Simulation summary

formula  space group  theory  D(EF) with spin-orbit interaction [per eV per atom]  spin-orbit-corrected cohesive energy E_coh [eV atom⁻¹]
LaYPtCu  Amm2  DFT-r2SCAN  0.74  4.98
Ta₃W₂  I4/mmm  DFT-r2SCAN  0.86  7.63